[r²SCAN+rVV10] monoclinic La4GeAsS2 (P2/m): ρλ along the worst axis = 30.6 ×10⁻¹⁶ Ω m²
[DFT-r2SCAN] rhombohedral LaYS2 (R-3m): EFG V_zz (La) = -3.43 ×10²¹ V/m², asymmetry parameter of the electric field gradient at La = 0.00, La quadrupolar coupling constant C_Q (absolute value) = 17.1 MHz, highest NQR transition frequency for La = 3.66 MHz, EFG V_zz (Y) = 0.38 ×10²¹ V/m², asymmetry parameter of the electric field gradient at Y = 0.00
[r²SCAN+rVV10 shifted to the HSE06 gap] monoclinic Tl2B2Se7 (C2/c): calculated absorption onset relative to the band gap = 0.17 eV, direct absorption edge (α = 10 μm⁻¹) = 2.74 eV, α at 589 nm (direct transitions only) = 0.043 per μm, ideal PCE at 0.5 μm absorber thickness (direct transitions only) = 16.9 %
[DFT-r2SCAN] monoclinic Ca4MgRu (C2/c): average Bader charge of Ca = 1.10 e, average Bader charge of Mg = -2.03 e, average Bader charge of Ru = -2.39 e
[r²SCAN+rVV10] triclinic LiAgI2Br6 (P-1): EFG V_zz (I) = 148 ×10²¹ V/m², asymmetry parameter of the electric field gradient at I = 0.09, I quadrupolar coupling constant C_Q (absolute value) = 2470 MHz, highest NQR transition frequency for I = 740 MHz
[DFT-r2SCAN] tetragonal LaV2Ir2 (I4/mmm): magnetic moment = 0.00 μ_B/atom
[DFT-r2SCAN] Ba2Ag4InGe3 (P-4m2): formation energy = -0.31 eV per atom
[DFT-r2SCAN] orthorhombic YbCo2Al8 (Pbam): absorption cross section per unit volume of a small sphere in water from 400 to 700 nm = 11 μm²/μm³, absorption cross section per unit volume of a small sphere in water from 700 to 1350 nm = 4.2 μm²/μm³
[DFT-r2SCAN] monoclinic Sr2Ca2Ga3 (C2/m): DOS at the Fermi level = 0.59 per eV per atom
[DFT-r2SCAN] orthorhombic ordered YIn0.5Al0.5 (Amm2): interband imaginary permittivity ε″ at 3 eV = 9.0, interband imaginary permittivity ε″ at 5 eV = 11
[DFT-r2SCAN] Nb2CrB2 (P4/mbm): ρλ along the worst axis = 26.9 ×10⁻¹⁶ Ω m², transport spin polarisation = -5 %
[r²SCAN+rVV10] Tl5Nb2S4Br9 (Immm): average Bader charge of Tl = 0.70 e, average Bader charge of Nb = 1.77 e, average Bader charge of S = -0.39 e, average Bader charge of Br = -0.61 e